Within DFT (r2SCAN), the (311) surface of Heusler alloy TiRu2Ge is found to have a workfunction of 3.62 eV.
ThSc8Ge2S8 [P2/m, monoclinic] was studied in DFT (r2SCAN), where its mean atomic volume equals 20.3 Å^3/atom.
Within DFT (r2SCAN), AgAl2O4 [P2/m] is found to have a formation energy per atom of -2.33 eV atom⁻¹.
GaP2O2N3 [Pbam, orthorhombic] was studied in hybrid DFT (HSE06), where its theoretical bandgap equals 4.59 eV.
Within r2SCAN+rVV10, Ca8Cd2As2S7 [R-3m] is found to have a total magnetic moment per atom of 0.00 Bohr magnetons per atom.
TlNaKRbF6 [P2_1, monoclinic] was studied in DFT (r2SCAN), where its shear modulus G equals 13 GPa and its E-modulus equals 34 GPa.
FeSb8B7F64 [Pm, monoclinic] was studied in r2SCAN+rVV10, where its ρ_calc equals 3.77 g/cc, its formation energy ΔE_cp relative to the most competing phases equals 44 meV per atom and its atomization energy per atom equals 4.21 eV atom⁻¹.
Cs5Rb10Cu15SbO4(AsO4)9 [Cm] was studied in DFT (r2SCAN), where its shear modulus G equals 13 GPa.
MgBe2(PO4)2 [P21/c] was studied in r2SCAN+U, scaled to measurement, where its r²SCAN+U emission energy E_em of Mn²⁺ equals 1.87 eV.
The (101) surface of GaPt2Ge [Pmn2_1, orthorhombic] (slab: large) was studied in BEEF-vdW, on RPBE's structures, where its E_ads(O) from BEEF-vdW equals 0.73 eV, its CO adsorption energy (BEEF-vdW) equals -0.73 eV and its ΔE_O* − ΔE_CO* (BEEF-vdW) equals 1.46 eV.
dimolybdenum pentoxide [Pmmn, orthorhombic] (element: Mo) was studied in r2SCAN+U+V, where its average Hubbard interaction ⟨U⟩ by the linear-response (LR) method at the r2SCAN level equals 4.61 eV and its mean linear-response V (metal–ligand, r2SCAN) equals 1.51 eV.
Within RPA, on RPBE's structures, the (001) surface of PbFCl-type neodymium oxide chloride (sites: 1) is found to have an adsorption energy of NH3 in the random phase approximation of -0.95 eV.